First-principles data

Formula & Symmetry & Method & Remark & Enthalpy of mixing ΔH_mix from the I4/mmm end members V3Te2 and V3Se2 [meV atom⁻¹] \\
\hline
V6TeSe3 & Amm2 & PET-OMat-S (machine-learned potential) & doubtful: it includes the strain energy of another functional's geometry & -2.098 \\